Simulation summary

Task: estimate the MACE-MPA-0 (machine-learned potential) result for TiTaNiSi₃ in Amm2.
Answer: formation energy from the elements -0.44 eV atom⁻¹

Task: estimate the r²SCAN result for YGaN₂ in C2/m.
Answer: formation energy from the elements -1.01 eV atom⁻¹

Task: estimate the RPA@r2SCAN result for CaBiSeS in R3m.
Answer: formation energy from the elements -1.05 eV atom⁻¹

Q: What does MS2 give for SbAlO₃ in R3m (remark: doubtful: it includes the strain energy of another functional's geometry)?
A: The formation energy from the elements is -2.26 eV atom⁻¹.

Q: What does PBEsol give for Cr₂Ru₃Rh₃Hg₄ in Pmmm?
A: The formation energy from the elements is 0.25 eV atom⁻¹.

Q: What does r²SCAN give for Hf₃IrPdIn₃ in P6̄?
A: The formation energy from the elements is -0.63 eV atom⁻¹.

Task: estimate the r²SCAN result for AgInS₂ in R3̄m.
Answer: formation energy from the elements -0.55 eV atom⁻¹

Q: What does r²SCAN give for Hf₃TaSiGe in Ama2?
A: The formation energy from the elements is -0.69 eV atom⁻¹.

Task: estimate the PBEsol result for Cr₅Mo₂ in I4/mmm.
Answer: formation energy from the elements 0.09 eV atom⁻¹

Q: What does PBEsol give for YZr₈ in P6/mmm?
A: The formation energy from the elements is 0.01 eV atom⁻¹.

Q: What does r2SCAN+D4 give for C₁₀H₂F₄O₂S in P1̄ (remark: doubtful: it includes the strain energy of another functional's geometry)?
A: The formation energy from the elements is -0.48 eV atom⁻¹.

Task: estimate the HSE06 result for CsKCdPb in Ama2.
Answer: formation energy from the elements -0.20 eV atom⁻¹